When ScPt₆Ag (No. 123) (+1.6% (001) biaxial strain) is calculated with HSE, the calculated energy gap is 0.0 eV.

When W5Mo7 (P2/m) (-2% biaxial strain in the (001) plane) is calculated with GGA-PBEsol, the volume is 15 Å³ per atom.

When Cu₅Pt₃ (No. 123) is calculated with DFT-LDA (remark: doubtful: it includes the strain energy of another functional's geometry), the heat of formation is -0.1 eV/atom.

When CaTiSeO6 (P312) is calculated with GGA-PBEsol, the volume is 12 Å³ per atom.

We ran GGA-PBEsol on MnFeCoNi₉ (No. 99) and found that its heat of formation is 0.0 eV/atom.

We ran PET-OMat-S (machine-learned potential) on Al₈P₅Sb₃ (No. 38) and found that its G_H is 36.40 GPa, its polycrystalline Young's modulus (Hill) is 92.30 GPa, its polycrystalline Poisson's ratio ν (Hill average) is 0.268, its empirically predicted hardness H_V is 5.496 GPa, its aggregate compressional wave velocity V_P is 6.005 km/s and its polycrystalline shear wave velocity is 3.381 km/s.

When CrPt₂ (No. 139) is calculated with SevenNet-0 (machine-learned potential), the bulk modulus K is 276 GPa.

When beta-molybdenum disilicide (No. 180) (-1.5% uniaxial deformation along [112̄0], cell otherwise fixed) is calculated with mTASK, the calculated minimum direct band gap is 0.829 eV.

When SnGe (No. 12) (-2.4% (010) biaxial strain) is calculated with GGA-PBEsol, the density of states N(E) averaged over approximately E_F ± 0.2 eV is 0.406 states/eV per atom, the strain energy E_s is 13.79 meV/atom and the mean in-plane stress (negative in compression) is -4.432 GPa.

When LaYCu₄Si₄ (No. 65) is calculated with HISS, the density of states N(E) averaged over approximately E_F ± 0.2 eV is 0.192 states/eV per atom.

We ran GGA-PBEsol on Rb2KHg3Sb2 (R-3m) and found that its volume is 33 Å³ per atom.

When BeP2 (P21/c) (+0.5% biaxial strain in the (010) plane) is calculated with GGA-PBEsol (remark: doubtful), the m_e* is 0.46 mₑ.

We ran EAM (force field) on Fe₅Pd (No. 164) (remark: without LO-TO splitting) and found that its highest optical phonon frequency at Γ is 252 cm-1.

When hexagonal germanium dioxide (-1% uniaxial strain parallel to [0001]) is calculated with r²SCAN, the strain energy E_s is 0.519 meV/atom and the uniaxial stress (tension positive) is -0.979 GPa.

When Ga₅Au₂SnSb (No. 44) is calculated with PET-OMat-S (machine-learned potential), the lowest zone-centre optic mode frequency (negative when imaginary) is 20.36 cm-1.

When LaAuO₂ (No. 13) is calculated with revM06, the calculated minimum direct band gap is 3.606 eV.

We ran MACE-MPA-0 (machine-learned potential) on CoPt₁₂Ni₃ (No. 123) and found that its bulk modulus K is 243 GPa.

We ran r2SCAN+rVV10 on C₆H₄Br₂O₂S (No. 7) (remark: doubtful) and found that its hole effective mass m_h* harmonically averaged over directions is 4.919 mₑ.

We ran DFT-LDA on Cd2Zr3O8 (C2/m) (+1% biaxial strain in the (010) plane) and found that its calculated minimum direct band gap is 3.159 eV.

When Nb2Cu3Al (P63/mmc) is calculated with GGA-PBEsol, the net magnetic moment μ is 0.1 Bohr magnetons per atom.

We ran evGW0@r2SCAN on Hf3ZrO8 (Amm2) (+2% biaxial strain in the (001) plane) and found that its calculated energy gap is 6.0 eV.

We ran PET-OMat-S (machine-learned potential) on Zr₂MnHg (No. 123) (under an applied pressure of 7.5 GPa) and found that its volume is 18 Å³ per atom.

When SrCaMgPAs (No. 36) (+3.6% (100) biaxial strain) is calculated with mBEEF, the hole effective mass m_h* harmonically averaged over directions is 0.493 mₑ and the mean in-plane stress (negative in compression) is 3.011 GPa.

When MnFe₅CoGe (No. 10) (+1% (100) biaxial strain) is calculated with r²SCAN (remark: doubtful: the average over energy may be far from the value at the Fermi level itself, and can even change the other way), the density of states N(E) averaged over approximately E_F ± 0.4 eV is 0.609 states/eV per atom.

When nitrogen (No. 2) (under an applied pressure of 3 GPa) is calculated with PET-MAD-S 1.6+D3(BJ) (machine-learned potential) (remark: doubtful: it relaxed to a cell whose proportions differ from the given one's by over 8%), the volume is 15 Å³ per atom.

When zinc selenate (No. 88) (+1.5% uniaxial strain parallel to [100]) is calculated with r2SCAN+D3(BJ), the volume is 11 Å³ per atom.

We ran r²SCAN on TiNi3 (P21/m) and found that its density ρ is 8.094 g/cm^3, its avg. NN distance r_NN is 2.487 Å, its lattice parameter along the a axis is 4.436 Å, its b lattice parameter is 5.049 Å, its lattice constant c is 8.349 Å and its β angle of the conventional unit cell is 100.6 degrees.

We ran r²SCAN on Ti₃Cr₅ (No. 65) and found that its calculated energy gap is 0.0 eV.

When Pd₄B (No. 166) is calculated with r²SCAN, the heat of formation is -0.2 eV/atom.

When ZrO2 (Pca21) is calculated with HSE06+BSE, the refractive index at 589 nm including excitonic effects is 2.341. As measured, ZrO2 (cubic, Fm-3m) has a refractive index of 2.18 (single crystal, at 589 nm, synthetic gem cubic zirconia).

When KCuH₃ (No. 194) is calculated with r²SCAN, the lowest zone-centre optic mode frequency (negative when imaginary) is 82.04 cm-1.

When Ga2STe2 (Imm2) (+0.75% biaxial strain in the (100) plane) is calculated with HSE (remark: doubtful: two programs disagree under PBEsol), the minimum first-shell distance around Ga is 2.230 Å and the maximum first-shell bond length around gallium is 2.230 Å.